Calculated properties

Sc$_{3}$AuGa$_{2}$ (P4/mmm, tetragonal) was studied in SOGGA, where its E$_{form}$ equals -0.70 eV per atom.